crystal	symmetry	case	method	remark	transverse orbital magnetoresistance Δρ/ρ (averaged over three axes, with field times mean free path at 100 T nm) [%]	transverse orbital magnetoresistance Δρ/ρ (averaged over three axes, with field times mean free path at 1000 T nm) [%]	longitudinal orbital magnetoresistance Δρ/ρ (averaged over three axes, with field times mean free path at 100 T nm) [%]	longitudinal orbital magnetoresistance Δρ/ρ (averaged over three axes, with field times mean free path at 1000 T nm) [%]
Ca5Pt3	I4/mcm, No. 140	r2SCAN structure	r2SCAN + Boltzmann transport with a constant mean free path	not checked against measurements	2.9	86	1.2	26
NiAs2	Pbca	r2SCAN structure, axes a < b < c	r2SCAN+SOC + Boltzmann transport with a constant mean free path	not checked against measurements	4.3	120	0.91	13
Zr3Cu4Si6	I4/mmm, No. 139	r2SCAN structure	HSE06 + Boltzmann transport with a constant mean free path	not checked against measurements	3.7	84	1.7	23
TiCuSi	Pnma, No. 62	r2SCAN structure, axes b < a < c	LAK + Boltzmann transport with a constant mean free path	not checked against measurements	1.5	44	0.96	27
YGaI	P-3m1, No. 164	r2SCAN structure	r2SCAN + Boltzmann transport with a constant mean free path	not checked against measurements; without dispersion, so weakly bound layers or chains may lie too far apart	1.3	61	0.12	2.3
Pd2Be	I4/mmm	r2SCAN structure	PBEsol + Boltzmann transport with a constant mean free path	not checked against measurements	0.42	15	0.12	3.9
Ba2N	R-3m	r2SCAN structure	LAK + Boltzmann transport with a constant mean free path	not checked against measurements; without dispersion, so weakly bound layers or chains may lie too far apart	0.56	28	0.41	21
Ba2Bi	I4/mmm, No. 139	r2SCAN structure	HSE06 + Boltzmann transport with a constant mean free path	not checked against measurements; without dispersion, so weakly bound layers or chains may lie too far apart	5.6	120	3.4	37
Zr3Te	I-4, No. 82	r2SCAN structure	HSE06 + Boltzmann transport with a constant mean free path	not checked against measurements	2.9	85	1.3	20
LaNiZn	P-62m, No. 189	r2SCAN structure	r2SCAN + Boltzmann transport with a constant mean free path	not checked against measurements	2.8	55	1.7	26
LaFe4P12	Im-3	r2SCAN structure	LAK + Boltzmann transport with a constant mean free path	not checked against measurements	0.63	22	0.44	12
SrPtSb	P-6m2, No. 187	r2SCAN structure	HSE06 + Boltzmann transport with a constant mean free path	not checked against measurements; without dispersion, so weakly bound layers or chains may lie too far apart	0.13	8.2	0.031	1.9
NaTl-type LiZn	Fd-3m, No. 227	r2SCAN structure	r2SCAN + Boltzmann transport with a constant mean free path	not checked against measurements	0.44	17	0.29	9.0
SrRu2As2	I4/mmm, No. 139	r2SCAN structure	r2SCAN+SOC + Boltzmann transport with a constant mean free path	not checked against measurements	0.42	18	0.071	2.1
BaZnPb	P63/mmc	r2SCAN structure	LAK + Boltzmann transport with a constant mean free path	not checked against measurements	3.4	120	0.38	4.2
Pt8In2As	P4/mmm	r2SCAN structure	r2SCAN+SOC + Boltzmann transport with a constant mean free path	not checked against measurements	1.3	48	0.26	6.1
Sr2Bi3	Pnna, No. 52	r2SCAN structure, axes c < b < a	LAK + Boltzmann transport with a constant mean free path	not checked against measurements; without dispersion, so weakly bound layers or chains may lie too far apart	3.6	140	1.1	9.5
Mg5In2	Ibam, No. 72	r2SCAN structure, axes c < a < b	r2SCAN + Boltzmann transport with a constant mean free path	not checked against measurements	4.7	80	2.4	28
RbBi2	Fd-3m, No. 227	r2SCAN structure	HSE06 + Boltzmann transport with a constant mean free path	not checked against measurements; without dispersion, so weakly bound layers or chains may lie too far apart	3.6	80	2.4	46
Lu2Mo2C3	C2/m, No. 12	r2SCAN structure, axes b < c < a	PBEsol + Boltzmann transport with a constant mean free path	not checked against measurements	2.4	72	1.1	29
dizirconium silicide	I4/mcm, No. 140	r2SCAN structure	r2SCAN + Boltzmann transport with a constant mean free path	not checked against measurements	2.1	64	0.82	13
BaMg2Si2	I4/mmm, No. 139	r2SCAN structure	HSE06 + Boltzmann transport with a constant mean free path	not checked against measurements	3.4	120	1.2	13
Hf2Pd2In	P4/mbm, No. 127	r2SCAN structure	PBEsol + Boltzmann transport with a constant mean free path	not checked against measurements	1.5	45	1.4	31
BaNi2Al9	P6/mmm, No. 191	r2SCAN structure	r2SCAN+SOC + Boltzmann transport with a constant mean free path	not checked against measurements	2.6	55	1.3	21